PBEsol run on Ca2SnTe3 (space group Immm), +1% [010] uniaxial strain finished: lowest optical phonon at the zone centre (negative if imaginary) = 44.51 cm⁻¹
PET-OMat-S (machine-learned potential) run on In2PdRh (space group P4/mmm) finished: lowest optical phonon at the zone centre (negative if imaginary) = 81.62 cm⁻¹
PBEsol run on cubic perovskite CsCaBr3 (space group Pm-3m), +0.5% uniaxial strain along [001] finished: lowest optical phonon at the zone centre (negative if imaginary) = 28.68 cm⁻¹
PBEsol run on In2AlGa3Sb6 (space group P1) finished: lowest optical phonon at the zone centre (negative if imaginary) = 37.26 cm⁻¹